First-principles data

Formula; Symmetry; Case; Functional; Remark; Result
Fe-Pd compound Fe3Pd; Fm-3m, #225; (110) slab; r2SCAN; -; work function 4.7 eV
BaBi3Fe3TiO12; R3; -; r2SCAN; -; flatness of the equilibrium crystal shape 1
LaNbP2O12S; Cc, #9; -; r2SCAN+rVV10; -; mean atomic volume 16 A^3/atom
CsMo3S3; P63/m; (10-10) surface; BEEF-vdW, on RPBE's structures; relaxed again to a volume 10% larger than its try's; "H adsorption energy (BEEF-vdW) 0.98 eV; S adsorption energy (BEEF-vdW) 0.55 eV; BEEF-vdW adsorption energy difference (H minus S) 0.42 eV"
BaAg2SnTe4 (barium silver tin telluride); I222, #23; -; r2SCAN; -; enthalpy of formation -0.7 eV per atom
Nd6P4Te; Cmcm; -; r2SCAN; -; mean atomic volume 28 A^3/atom
Ti3SnO7 (titanium tin oxide); P21, #4; -; HSE06; -; "calculated minimum direct band gap 2.61 eV; calculated band gap with SOC 2.44 eV"
Fe2WO6 (iron tungsten oxide); P42/mnm, #136; -; HSE06; -; "calculated minimum direct band gap 3.26 eV; crystal density 6.79 g/cm^3; decomposition energy (negative if stable) 34 meV atom⁻¹"